Task: estimate the PET-OMAD-S (machine-learned potential) result for TiNb2Hf2C5 (space group No. 166).
Answer: C44 192.9 GPa and VRH Poisson's ratio 0.229